DFT results

1. A-La$_{2}$O$_{3}$, defect pair of a Si atom occupying a La lattice site and a Zr atom occupying a La lattice site, q = +1, S = 1/2, approximate Cs symmetry: r2SCAN on HSE06 geometries (remark: this charge is never the stable one) total spin-up minus spin-down population of the La atoms 0.16 electrons, total spin-up minus spin-down population of the O atoms 0.33 electrons, total spin-up minus spin-down population of the Si atoms 0.01 electrons, total spin-up minus spin-down population of the Zr atoms 0.50 electrons
2. ZrSiO4 (I41/amd), La on Zr's site next to N on O's site, charge 0, spin 1, about Cs symmetry: r2SCAN on HSE06 geometries (remark: the ground state is unsure) total spin-up minus spin-down population of the La atoms 0.02 electrons, total spin-up minus spin-down population of the N atoms 1.63 electrons, total spin-up minus spin-down population of the O atoms 0.37 electrons, total spin-up minus spin-down population of the Si atoms -0.01 electrons, total spin-up minus spin-down population of the Zr atoms -0.02 electrons